Computed values

HfCl4 adsorbed on the clean Al(111) surface, associative (non-dissociative) adsorption at 0.91 nm⁻² / r2SCAN+rVV10 / adsorption-induced work function change 0.79 eV
atomic Sc adsorbed on Al/Sc-terminated Al3Sc(111) precovered with 12.1 N per nm², 1.16 nm² surface supercell / rev-vdW-DF2 (remark: the surface itself rearranges; the layer rearranges into a higher form than its reference, and a lower one may exist; the layer has a lower arrangement that the search missed; may include a further rebuilding of the surface) / work function change upon adsorption, ΔΦ -1.25 eV / upper end of the adsorbate's harmonic vibrational spectrum 371 cm⁻¹